Calculated properties

With r²SCAN, we obtain for HfNi₂Ru₄Zn (space group Amm2) ((001) biaxial strain, ε = -1.5%) a longest center-to-vertex distance in the Hf coordination polyhedron of 2.746 Å and a strain perpendicular to the (001) plane of 1.849 %. With r²SCAN, we obtain for Hf₂O₈TiV (space group Pmm2) a longest center-to-vertex distance in the Hf coordination polyhedron of 2.191 Å. With r²SCAN, we obtain for HfPbRh (space group Pnma) ([100] axis strained uniaxially by +1.5%) a longest center-to-vertex distance in the Hf coordination polyhedron of 3.576 Å and a mean strain normal to the load axis of -0.403 %. Calculations on OII-hafnium(IV) oxide ((001) biaxial strain, ε = +3%) with r²SCAN yield a longest center-to-vertex distance in the Hf coordination polyhedron of 2.564 Å and a strain perpendicular to the (001) plane of -2.490 %. Calculations on C₆HfSi₄Zr (space group Cm) ((001) biaxial strain, ε = +2%) with HSE yield a longest center-to-vertex distance in the Hf coordination polyhedron of 2.213 Å and a strain perpendicular to the (001) plane of -2.019 %. Calculations on CuHfPb (space group Pnma) with r²SCAN yield a longest center-to-vertex distance in the Hf coordination polyhedron of 3.383 Å. Calculations on HfNb₂P (space group Cmcm) (under 15 GPa pressure) with r²SCAN yield a longest center-to-vertex distance in the Hf coordination polyhedron of 3.418 Å and a relative volume change of -6.887 %. With r²SCAN, we obtain for HfTaV2C4 (space group C2/m) (+4.5% uniaxial strain along [100]) a longest center-to-vertex distance in the Hf coordination polyhedron of 2.277 Å and a mean strain normal to the load axis of -0.912 %.